DFT results

formula  symmetry  method  remark  result
Ta(100) grown on AgGaS2(110)  -  r²SCAN+rVV10  -  shortest interfacial contact distance 2.43 angstrom; interface dipole Δ -0.803 eV
bilayer with ZrNI on top of WSi2N4  -  r²SCAN+rVV10 with HSE06 band edges  -  conduction band offset ΔE_c (positive if lower in WSi2N4) -1.23 eV
SrLaN4  #123  r²SCAN  the magnetic order is undecided  magnetic moment 0.09 μB per atom
SrSn2As2(0001) grown on Cu3PSe4(010)  -  r²SCAN+rVV10  this method failed a lab check: work of separation  work of separation W_sep 0.357 J/m2